Ag1 Mg2 Pd5 [Pbam, No. 55] / DFT-r2SCAN / average QTAIM atomic volume of Mg: 5.5 Å³ / average QTAIM atomic volume of Pd: 19.1 Å³ / average QTAIM atomic volume of Ag: 17.8 Å³
Cu8 Pt3 [C2/m, No. 12] / DFT-r2SCAN / platinum 5d occupation number per atom: 9.3 / band center ε_5d − EF of occupied Pt states: -3.24 eV / copper 3d occupation number per atom: 9.8 / band center ε_3d − EF of occupied Cu states: -2.65 eV
Br8 Co2 Li1 Rb1 [P-1, No. 2] / r2SCAN+U+rVV10 shifted to the HSE06 gap / calculated absorption threshold measured from the band-gap energy: 0.02 eV / lowest photon energy with direct absorption coefficient α_dir ≥ 10 μm⁻¹: 2.03 eV / optical absorption coefficient for vertical transitions at a wavelength of 589 nm: 14 per μm / ideal solar cell efficiency for a 0.5 μm thick absorber with direct absorption only: 22.8 %
C1 Cl1 La1 N2 [P21/m, No. 11] / DFT-r2SCAN / elastic constant C46: 5.5 GPa
CsAgScCl5 [C2/c] / r2SCAN+rVV10 / electron density-of-states effective mass: 1.5 m0 / effective DOS Nc (T = 300 K): 4.7e+19 cm⁻³ / energy separation between the two lowest conduction bands: 0.18 eV / hole effective mass: 2.4 m0 / density of states effective mass of holes: 2.2 m0 / NV (300 K): 8.1e+19 cm⁻³
Al3 Co1 Ti12 [P4/mmm, No. 123] / DFT-r2SCAN / average QTAIM atomic volume of Ti: 14.2 Å³ / average QTAIM atomic volume of Co: 21.7 Å³ / average QTAIM atomic volume of Al: 22.4 Å³
Cd1 Cs2 Rb2 Sb2 [R-3m, No. 166] / r2SCAN+rVV10 shifted to the HSE06 gap / long-wavelength refractive index: 2.36 / high-frequency dielectric constant ε∞: 5.59 / RI at 589 nm: 3.18 / optical birefringence (λ → ∞): 0.574 / Δn(589 nm): 1.344 / lowest photon energy with direct absorption coefficient α_dir ≥ 1 μm⁻¹: 2.01 eV
TlGdCu2F8 [I422] / r2SCAN shifted to the HSE06 gap / ordinary refractive index at 589 nm: 1.64 / refractive index at 589 nm for light polarized along c: 1.66